Compound; System; Functional; Remark; Shortest interfacial O-Ni bond, adsorbate O to substrate Ni [Å]
adsorbed O3 on bare Ni(100); coverage 1.04 per nm², intact; rev-vdW-DF2; at best metastable, as a reacted form is lower in r2SCAN+rVV10; 1.90